Sc4SbTe3 (space group Cmmm) / PBEsol / bulk modulus 70 GPa